Computed values

Task: estimate the GGA-PBE result for a (11-20) slab of CaMg (space group R-3m) (3.7 Å film).
Answer: surface energy γ 0.5 J/m^2